Computed values

DFT-r2SCAN predicts that titanium arsenide (TiAs) [P6$_3$/mmc] has a majority-minus-minority spin polarisation of the current of 0.00 %, a minimum plasma energy ħω_p over all directions of 2.09 eV, a free-carrier plasma frequency along the direction where it is highest of 2.78 eV, a ρ$_{0λ}$ of 24.2 10⁻¹⁶ Ω m², a ρλ figure of merit along the optimum axis of 21.8 10⁻¹⁶ Ω m² and a resistivity–mean free path product along the least favorable axis of 30.9 10⁻¹⁶ Ω m².

DFT-r2SCAN gives the (1 1 0) surface plane of LiCu$_2$Si [Fm$\bar{3}$m] a surface energy γ of 1.13 J m⁻².

DFT-HSE06 gives CaZn$_2$Te$_3$ [Cc] a calculated band gap of 2.45 eV.

DFT-HSE06 predicts that CuAu-I ordered InGaAs2 [P-4m2] has a calculated smallest direct band-gap energy E$_g$,dir of 0.71 eV and a calculated fundamental gap including spin–orbit effects of 0.58 eV. As measured, Ga0.5In0.5As (alloy, F-43m) has a band gap of 0.75 eV.

DFT-r2SCAN predicts that Sr$_3$Zn$_8$ [Immm] has a volume per atom of 22.8 Å³/atom.

r2SCAN+rVV10 predicts that SbTeS$_3$ [P2$_1$/m] has a volume per atom of 25.1 Å³/atom.

DFT-r2SCAN gives Mg$_8$In [C2/m] a bulk modulus B of 41 GPa.

DFT-r2SCAN gives BaPtSn$_2$ [Cmcm] a magnetic moment of 0.00 μ_B/atom.

an independent-particle absorption spectrum (r2SCAN, shifted to HSE06's gap) gives LiCa$_3$RuO$_6$ [R$\bar{3}$c] (gap: HSE06, wavelength: 193, thickness: 500) a calculated absorption onset relative to the band gap of 0.00 eV, a refractive index at a wavelength of 193 nm of 2.26 and a double refraction for 193 nm light of 0.048.

DFT-r2SCAN predicts that the (0001) surface plane of Mg$_2$SCl$_2$ [P$\bar{3}$m1] has a surface energy γ of 0.02 J m⁻².

r2SCANh gives Rb2WO4 [Pnma] a calculated smallest direct band-gap energy E$_g$,dir of 6.07 eV, a calculated fundamental gap including spin–orbit effects of 6.07 eV, a mass per unit volume of 4.80 g/cm^3 and an E$_{hull}$ (compound itself excluded from the hull) of 10 meV atom⁻¹.

DFT-r2SCAN gives the (1 1 1) surface plane of ZrRhCu [P4/nmm] an electron work function of 4.12 eV.

DFT-r2SCAN predicts that CaAlSiH [P3m1] has a magnetic moment of 0.00 μ_B/atom.

r2SCAN+rVV10 gives SrCl$_2$·6H$_2$O [P321] a mass per unit volume of 2.05 g/cm^3, an E$_{hull}$ (compound itself excluded from the hull) of 0 meV atom⁻¹ and an E$_{coh}$ of 3.70 eV atom⁻¹. As measured, it has a density of 1.96 g/cm³ (298 K).

DFT-r2SCAN gives MnP-type molybdenum monoarsenide [Pnma] a 300 K resistivity of 8-nm-wide square nanowires from r2SCAN, corrected for spin-orbit interaction where applicable of 62.9 μΩ·cm, a Drude relaxation time at 300 K of 9.3 fs, a Ziman resistivity ρ$_e$-ph at T = 77 K (r²SCAN plus SOC correction, if any) of 8.43 μΩ·cm, a Drude plasma frequency calculated with r2SCAN of 3.06 eV, a temperature coefficient of the phonon-limited resistivity at 300 K (r2SCAN, with any spin-orbit correction) of 0.365 % per K and a ratio of worst-direction to best-direction resistivity in r2SCAN, after any SOC correction of 1.88.

r2SCAN+rVV10 gives Mg$_3$ZnSe$_4$ [Pmn2$_1$] (temperature: 300) a lattice contribution to the thermal conductivity at 300 K, maximized over direction (Boltzmann equation, r2SCAN functional) of 11.95 W m-1 K-1, an isotope-pure κ$_{ph}$ at T = 300 K, averaged over directions (BTE, r2SCAN) of 12.33 W m-1 K-1, a four-phonon contribution to the total scattering rate of heat-carrying phonons at 300 K (dispersion-corrected r2SCAN) of 16.2 %, a cutoff MFP giving half of the total lattice thermal conductivity at 300 K by the BTE with the r2SCAN meta-GGA of 116.4 nm, a lattice thermal conductivity along the a axis at 300 K from the Boltzmann transport equation with r2SCAN of 11.66 W m-1 K-1 and a lattice thermal cond. κ$_{latt}$ ∥ b (T = 300 K, r2SCAN, Boltzmann eq.) of 11.48 W m-1 K-1.